DFT results

r2SCAN with HSE06 band edges gives arsenic replacing oxygen (AsO) in zincite (zinc monoxide) (at the defect's most favorable μ limit) (remark: further charges may be stable) a formation energy with Fermi level at valence band top (charge +3) of -0.39 eV, a formation energy with Fermi level at valence band top (charge +2) of 0.61 eV, a formation energy with Fermi level at valence band top (charge +1) of 1.41 eV, a formation energy with Fermi level at valence band top (charge 0) of 2.82 eV and a formation energy with Fermi level at valence band top (charge -1) of 4.82 eV.
r²SCAN predicts that the (011) face of lithium yttrium double tungstate (LiYW2O8) (No. 13) (terminated by half a layer of Li2O2 over O) has an outer atoms move out from slab middle (O) of 0.04 Å and an outer atoms move out from slab middle (Li) of -0.15 Å.
HSE06 gives the Ruddlesden-Popper SrLa2Al2O7(101) surface (terminated by O over La, from the bulk band edges) an electron affinity of 0.45 eV.
r2SCAN on a learned potential's paths gives Ba migration by the vacancy mechanism in witherite (BaCO3) (Pnma) (charge: 2, path: the easiest) a migration barrier of 1.07 eV.